First-principles data

amorphous 2:1:1 indium-gallium-zinc oxide, O atom (bonded to 1 Ga and 2 Zn; to 1 Ga and 3 Zn without the defect; 3.34 Å from the defect) at an O vacancy (charge +2; the missing O was bonded to 1 In, 2 Ga and 1 Zn; nearest metals Ga at 2.1 Å, Ga at 2.3 Å, In at 2.7 Å, Ga at 3.0 Å and Zn at 3.0 Å) | HSE06 on r2SCAN geometries (remark: such values missed their lab check; a learned potential made the glass; includes a lasting rearrangement of the glass) | electric quadrupole coupling constant C_Q of the O-17 nucleus 5.65 MHz
amorphous 3:2:1 indium-gallium-zinc oxide, O atom (bonded to 3 In and 1 Ga; 2.95 Å from the defect) at an O vacancy holding one H (charge -1; as H on metal; the missing O was bonded to 2 In and 1 Ga; nearest metals Ga at 1.7 Å, In at 1.8 Å, In at 2.2 Å, Ga at 3.1 Å and Ga at 3.4 Å) | HSE06 on r2SCAN geometries (remark: such values missed their lab check; a learned potential made the glass; it may ionize in a larger cell; metals trap two of the electrons, and in HSE06 such forms are almost never as stable as charge +1) | electric quadrupole coupling constant C_Q of the O-17 nucleus 3.72 MHz
amorphous 2:1:2 indium-gallium-zinc oxide, O atom (bonded to 2 In, 1 Ga and 1 Zn; to 2 In and 1 Ga without the defect; 3.68 Å from the defect) at interstitial H (charge -1; as a hydroxyl; nearest metals Ga at 2.3 Å, Zn at 2.4 Å, In at 2.9 Å, Zn at 3.1 Å and In at 3.3 Å) | LAK on r2SCAN geometries (remark: such values missed their lab check; a learned potential made the glass; the structure isn't a minimum in HSE06; metals trap two of the electrons, and in HSE06 such forms are almost never as stable as charge +1; includes a lasting rearrangement of the glass) | electric quadrupole coupling constant C_Q of the O-17 nucleus 2.93 MHz
amorphous In-Zn oxide (In:Zn = 2:1), O atom (bonded to 3 In and 1 Zn; 3.21 Å from the defect) at interstitial H (charge -1; as H on metal; nearest metals Zn at 1.6 Å, Zn at 2.2 Å, Zn at 2.7 Å, In at 2.8 Å and Zn at 3.0 Å) | LAK on r2SCAN geometries (remark: such values missed their lab check; a learned potential made the glass; usually not the lowest form at this charge; includes a lasting rearrangement of the glass) | electric quadrupole coupling constant C_Q of the O-17 nucleus -1.44 MHz
amorphous Ga-Zn oxide (Ga:Zn = 1:5), O atom (bonded to 1 Ga and 3 Zn; 2.68 Å from the defect) at an O vacancy (charge 0; the missing O was bonded to 2 Ga and 1 Zn; nearest metals Ga at 1.5 Å, Ga at 1.5 Å, Zn at 2.1 Å, Zn at 3.0 Å and Zn at 3.4 Å) | DFT (r2SCAN) (remark: such values missed their lab check; a learned potential made the glass) | electric quadrupole coupling constant C_Q of the O-17 nucleus 2.68 MHz | quadrupolar asymmetry parameter ηQ 0.65
InGaZnO4 in the amorphous state, O atom (bonded to 2 In and 1 Zn; 2.80 Å from the defect) at an O vacancy holding one H (charge -1; as H on metal; the missing O was bonded to 1 In, 2 Ga and 1 Zn; nearest metals Ga at 1.5 Å, Zn at 1.7 Å, In at 2.4 Å, Ga at 2.5 Å and Ga at 2.9 Å) | HSE06 on r2SCAN geometries (remark: such values missed their lab check; a learned potential made the glass; it may ionize in a larger cell; metals trap two of the electrons, and in HSE06 such forms are almost never as stable as charge +1) | electric quadrupole coupling constant C_Q of the O-17 nucleus 4.94 MHz
amorphous In-Ga-Zn oxide (In:Ga:Zn = 1:3:2), O atom (of a hydroxyl; neighbours Ga at 2.05 Å (which has 3 O), Zn at 2.11 Å (4 O), In at 2.34 Å (6 O); H at 0.983 Å; 0.98 Å from the defect) at interstitial H (charge -1; as a hydroxyl; nearest metals Ga at 2.3 Å, Zn at 2.4 Å, Zn at 2.7 Å, In at 2.8 Å and Ga at 2.8 Å) | LAK on r2SCAN geometries (remark: such values missed their lab check; a learned potential made the glass; metals trap two of the electrons, and in HSE06 such forms are almost never as stable as charge +1; includes a lasting rearrangement of the glass) | electric quadrupole coupling constant C_Q of the O-17 nucleus -6.13 MHz | quadrupolar asymmetry parameter ηQ 0.34
amorphous 2:3:1 indium-gallium-zinc oxide, O atom (bonded to 1 In and 2 Ga at 1.84 to 2.21 Å), no defects, quench #7 | HSE06 on r2SCAN geometries (remark: such values missed their lab check; a learned potential made the glass) | electric quadrupole coupling constant C_Q of the O-17 nucleus -2.99 MHz
amorphous Ga-Zn oxide (Ga:Zn = 5:1), O atom (bonded to 3 Ga; 3.04 Å from the defect) at interstitial H (charge -1; as H on metal; nearest metals Zn at 1.7 Å, Ga at 1.7 Å, Ga at 2.6 Å, Ga at 2.6 Å and Ga at 3.3 Å) | LAK on r2SCAN geometries (remark: such values missed their lab check; a learned potential made the glass; usually not the lowest form at this charge) | electric quadrupole coupling constant C_Q of the O-17 nucleus 5.81 MHz
amorphous In-Zn mixed oxide with a molar In-to-Zn ratio of 1:1, O atom (of a hydroxyl; neighbours In at 2.17 Å (which has 5 O), Zn at 2.18 Å (5 O), In at 2.36 Å (5 O); H at 0.985 Å; 0.98 Å from the defect) at interstitial H (charge -1; as a hydroxyl; nearest metals Zn at 2.5 Å, Zn at 2.5 Å, In at 2.6 Å, In at 2.9 Å and In at 3.1 Å) | LAK on r2SCAN geometries (remark: such values missed their lab check; a learned potential made the glass; it may ionize in a larger cell; metals trap two of the electrons, and in HSE06 such forms are almost never as stable as charge +1; includes a lasting rearrangement of the glass) | electric quadrupole coupling constant C_Q of the O-17 nucleus -5.15 MHz | quadrupolar asymmetry parameter ηQ 0.31
amorphous In-Ga mixed oxide with a molar In-to-Ga ratio of 1:2, O atom (bonded to 1 In and 2 Ga at 1.86 to 2.06 Å), no defects, quench #6 | DFT (r2SCAN) (remark: such values missed their lab check; a learned potential made the glass) | electric quadrupole coupling constant C_Q of the O-17 nucleus 5.34 MHz | quadrupolar asymmetry parameter ηQ 0.39
amorphous Ga-Zn mixed oxide with a molar Ga-to-Zn ratio of 2:1, O atom (bonded to 1 Ga and 2 Zn; to 2 Ga and 2 Zn without the defect; 3.27 Å from the defect) at an O vacancy (charge 0; the missing O was bonded to 3 Ga; nearest metals Ga at 1.3 Å, Ga at 1.8 Å, Ga at 2.9 Å, Zn at 3.4 Å and Ga at 3.5 Å) | DFT (r2SCAN) (remark: such values missed their lab check; a learned potential made the glass; includes a lasting rearrangement of the glass) | electric quadrupole coupling constant C_Q of the O-17 nucleus 4.87 MHz | quadrupolar asymmetry parameter ηQ 0.47
amorphous In-Ga mixed oxide with a molar In-to-Ga ratio of 1:5, O atom (bonded to 3 Ga at 1.83 to 1.95 Å), no defects, quench #4 | DFT (r2SCAN) (remark: such values missed their lab check; a learned potential made the glass) | electric quadrupole coupling constant C_Q of the O-17 nucleus 5.43 MHz | quadrupolar asymmetry parameter ηQ 0.06
amorphous In-Ga mixed oxide with a molar In-to-Ga ratio of 3:1, O atom (bonded to 4 In at 2.07 to 2.36 Å), no defects, quench #5 | HSE06 on r2SCAN geometries (remark: such values missed their lab check; a learned potential made the glass) | electric quadrupole coupling constant C_Q of the O-17 nucleus 2.37 MHz
amorphous Ga-Zn mixed oxide with a molar Ga-to-Zn ratio of 1:1, O atom (bonded to 1 Ga and 2 Zn; 3.86 Å from the defect) at an O vacancy holding two H (charge +2; as one H on metal and a hydroxyl; the missing O was bonded to 2 Ga and 1 Zn; nearest metals Zn at 1.7 Å, Ga at 1.8 Å, Ga at 3.0 Å, Ga at 3.1 Å and Ga at 3.6 Å) | LAK on r2SCAN geometries (remark: such values missed their lab check; a learned potential made the glass; includes a lasting rearrangement of the glass) | electric quadrupole coupling constant C_Q of the O-17 nucleus 4.95 MHz
amorphous In-Ga-Zn oxide (In:Ga:Zn = 1:2:1), O atom (bonded to 1 In and 2 Ga; 3.99 Å from the defect) at interstitial H (charge -1; as a hydroxyl; nearest metals Ga at 2.4 Å, Ga at 2.4 Å, In at 2.8 Å, Ga at 2.9 Å and Ga at 3.0 Å) | DFT (r2SCAN) (remark: such values missed their lab check; a learned potential made the glass; it may ionize in a larger cell; metals trap two of the electrons, and in HSE06 such forms are almost never as stable as charge +1; includes a lasting rearrangement of the glass) | electric quadrupole coupling constant C_Q of the O-17 nucleus 5.14 MHz | quadrupolar asymmetry parameter ηQ 0.34